{"formula": "Al7BN8", "sg": "Cm", "case": "Pt on B's site, an ordered alloy", "xc": "r2SCAN", "remark": "this charge state isn't settled", "shortest Pt–N bond length, q = 0 [Å]": 2.10, "off-center displacement of Pt (charge state 0) [Å]": 0.35, "shortest Pt–N bond length, q = -1 [Å]": 2.11, "off-center displacement of Pt (charge state -1) [Å]": 0.40}